Calculated properties

## m-HfO2, defect pair of N substituting for O and a H interstitial, on O bonded to 3 Hf at 2.08 Å on average, magnetization 1 μB per cell at charge +3 and 0 μB per cell at charge +2, not the lowest-energy form at charge +3
DD-r2SCAN results
remark: it has rearranged away from the named sites; one charge is never the lowest (negative U); the pair isn't bound at some charges; the host also self-traps holes; such values missed their lab check
optical ionization energy (vertical) for hole detrapping from charge +3: 2.47 eV

## beta-Si3N4 (space group P63/m), Y substituting for Si, μ_tot(q = -2) = 1 μB, μ_tot(q = -3) = 0 μB, q = -2 in a metastable atomic configuration
HSE06 results
remark: one charge is never the lowest (negative U); such energies were too low in their lab check
vertical optical ionization energy, electron to the conduction band, initial charge state -3: 2.72 eV
vertical emission energy for radiative capture of a hole by the defect in charge state -3: 3.04 eV